Calculated properties

Compound; Case; Theory; Remark; Result
reaction (EtCp)* → cyclo[C(CHCH3)CHCHCHCH]* + H* on Ni-terminated δ-Ni2Si(100) (axes b < a < c); -; RPBE//rev-vdW-DF2; not checked against measurements; reaction energy (each species adsorbed separately) 0.12 eV
gaseous Hf(EtCp)(NMe2); name: (dimethylamido)(ethylcyclopentadienyl)hafnium; ωB97M-V//ωB97X-D3(BJ); spin-contaminated; "change in the cation's energy on relaxing from the neutral's geometry (the cation is rearranged) -0.80 eV; change in the anion's energy on relaxing from the neutral's geometry -0.06 eV"